Simulation summary

## two-step (AB) thermal ALD of W on single-crystal W(110), A = W(C6H6)2, B = (CH3)3CNH2, doses: 10 Pa for 2 s then 100 Pa for 10 s, with 5 s purges
a mean-field microkinetic model on RPBE//rev-vdW-DF2 (worse than guessing on published processes) results
remark: this model missed its lab check; the model has no sink for the precursor's carbon, so any that stays limits growth; no growth of W; that may be false, as this functional puts deposition too far uphill
net W growth per cycle (100 °C): 0.00 atoms/nm²
net W growth per cycle (200 °C): 0.00 atoms/nm²